First-principles data

Measurements on undoped Mg2SiO4 (forsterite, Pnma) find a band gap of 7.8 eV. With PBEsol+SOC, we obtain for a Rh dopant on a Mg site (site 1 of 2) in Mg₂SiO₄ (space group P3̄m1) (1 out of 12) a calculated widest DOS gap near the Fermi level EF of 1.645 eV and a calculated HOMO-LUMO gap of 0.021 eV.
Calculations on NaMg₇C₁₂ (space group C2/m) (two solute atoms near each other) with r²SCANh (remark: doubtful: the moment doesn't fit the electron count, so bands are partly filled on this k-mesh) yield a calculated widest DOS gap near the Fermi level EF of 1.648 eV, a calculated HOMO-LUMO gap of 0.000 eV, a total spin moment ms of the cell of 1.5 Bohr magnetons and a maximum local spin moment of 0.117 Bohr magnetons.
In experiments on undoped ZnS (zincblende, F-43m), the band gap is 3.54 eV (300 K, direct). With DFT-HSE06, we obtain for a Rh dopant on a Zn site in cubic ZnS (6.25% Rh doping) a calculated widest DOS gap near the Fermi level EF of 2.144 eV, a calculated HOMO-LUMO gap of 2.144 eV, a total spin moment ms of the cell of 3 Bohr magnetons and a maximum local spin moment of 1.866 Bohr magnetons.
Calculations on Al₆C₃N₂ (space group R3̄m) with DFT-HSE06 yield a calculated widest DOS gap near the Fermi level EF of 0.441 eV and a calculated HOMO-LUMO gap of 0.441 eV.